{"formula": "PbRu(CN)4", "sg": "P21", "xc": "r2SCAN+rVV10", "remark": "without LO-TO splitting", "highest phonon wavenumber at q = 0 (without LO–TO splitting) [cm-1]": 2247}
{"formula": "FrUTaO6", "sg": "P21, no. 4", "case": "temperature: 300", "xc": "DFT-r2SCAN", "r2SCAN-BTE phonon thermal conductivity at 300 K, maximised over all directions [W/m·K]": 1.48, "average lattice thermal conductivity κ_L at 300 K without isotope scattering (Boltzmann transport equation, r2SCAN) [W/m·K]": 1.44, "Γ_4ph/Γ_total of heat-carrying phonons at 300 K (r2SCAN, BTE) [%]": 11, "mean free path above which phonons carry half of the heat at 300 K (Boltzmann transport, r²SCAN) [nm]": 4.5, "aa component of the lattice thermal conductivity tensor at 300 K (BTE with r2SCAN force constants) [W/m·K]": 1.44, "BTE-calculated b-direction phonon thermal conductivity κ_ph at 300 K in r2SCAN [W/m·K]": 1.48}